Within DD-PBE0 on HSE06 geometries, the V_Si–H_i center in 4H-SiC (P63mc, No. 186) (polytype 4H, quasicubic (k) site of the Si sublattice, defect charge -2, total spin 1/2, local symmetry ≈ C1) is found to have a total net spin on carbon atoms of 0.92 electrons, a total net spin on hydrogen atoms of 0.02 electrons and a total net spin on silicon atoms of 0.06 electrons.